Computed values

crystal & symmetry & experimental value & theory & remark & E_form [eV/atom] \\
\hline
Sc3InZn2O8 & R-3m, No. 166 & - & PBE & doubtful: it includes the strain energy of another functional's geometry & -2.54 \\
ZnGeN2 & P21/c & - & PBE & doubtful: it includes the strain energy of another functional's geometry & -0.09 \\
VHfO4 & P21/c, No. 14 & - & WC & doubtful: it includes the strain energy of another functional's geometry & -3.01 \\
Ca2Na3Cl7 & I4/mmm, No. 139 & - & MACE-MPA-0 (machine-learned potential) & - & -2.08 \\
SrScIr4 & F-43m & - & PBE & doubtful: it includes the strain energy of another functional's geometry & -0.38 \\
TaW7 & P2/m & - & r2SCAN & doubtful: it includes the strain energy of another functional's geometry & -0.04 \\
Nb3Zr2C2N3 & I4mm, No. 107 & - & PBE & - & -1.07 \\
VNiSbO6 & Cc, No. 9 & - & r²SCAN+rVV10 & not the ground state; doubtful: it includes the strain energy of another functional's geometry & -1.72 \\
Sn6W6Lu & P6/mmm, No. 191 & - & r2SCAN & doubtful: it includes the strain energy of another functional's geometry & 0.20 \\
SnTa2 & P63/mmc, No. 194 & - & MACE-MPA-0 (machine-learned potential) & - & 0.13 \\
BeCdSSe & Cm, No. 8 & - & PET-OMat-S (machine-learned potential) & - & -0.70 \\
Na2TaNbS6 & Fm-3m & - & PBE & - & -0.83 \\
A15 Mo3Pt & Pm-3n & - & PET-OMat-S (machine-learned potential) & - & -0.13 \\
FeB-type hafnium monosilicide & - & formation enthalpy -34 kcal/mol, or -0.737 eV/atom (298 K, listed as formation energy) & PBEsol & - & -0.90 \\
MoV2NbO6 & R3, No. 146 & - & PBE & doubtful: it includes the strain energy of another functional's geometry & -2.13 \\
WK2OF4 & Cmcm, No. 63 & - & r2SCAN & - & -2.51 \\
InCoNi & P63/mmc, No. 194 & - & PBEsol & doubtful: it includes the strain energy of another functional's geometry & 0.23 \\
AgNiY2Mg & Cmmm, No. 65 & - & optB88-vdW & doubtful: it includes the strain energy of another functional's geometry & -0.41 \\
NbS2 (niobium disulphide) & I41/amd, No. 141 & NbS2 (phase not stated): formation enthalpy -356 kJ/mol (298.15 K) & MACE-MPA-0 (machine-learned potential) & - & -0.80 \\
NbTaVC3 & I4mm, No. 107 & - & PBE & doubtful: it includes the strain energy of another functional's geometry & -0.53 \\
In6Se7 & P21/m, No. 11 & - & PBEsol & doubtful: it includes the strain energy of another functional's geometry & -0.46 \\
Ga5InSbAs5 & P3m1, No. 156 & - & PBE+D3 & doubtful: it includes the strain energy of another functional's geometry & -0.28 \\
Zn5MgO6 & Cm, No. 8 & - & r2SCAN & doubtful: it includes the strain energy of another functional's geometry & -1.87 \\
SnFe3 & P63/mmc, No. 194 & - & revTPSS & doubtful: it includes the strain energy of another functional's geometry & -0.04 \\
CeMg2Si2-type Pd2BaAs2 & - & - & r2SCAN & - & -0.86 \\
high-pressure clinoenstatite (MgSiO3) & C2/c & MgSiO3 (orthoenstatite, Pbca): formation enthalpy -1546.3 kJ/mol (298 K, calorimetry) & PBEsol & - & -2.91 \\
Pb8Sb4OH2 & I4/mmm, No. 139 & - & MACE-MPA-0 (machine-learned potential) & - & -0.03 \\
Ti2GeO6 & C2 & - & WC & - & -2.52 \\
PbHfO3 (lead hafnium oxide) & I4/mcm, No. 140 & - & SevenNet-l3i5 (machine-learned potential) & - & -2.57 \\
Hf2N2O & P2 & - & SevenNet-l3i5+D3(BJ) (machine-learned potential) & - & -2.28 \\
LiScCu2O4 & P4/mmm & - & AM05 & doubtful: it includes the strain energy of another functional's geometry & -1.56 \\
α-trisilicon tetranitride & - & formation enthalpy -828.9 kJ/mol (α) & r2SCAN & doubtful: it includes the strain energy of another functional's geometry & -1.22 \\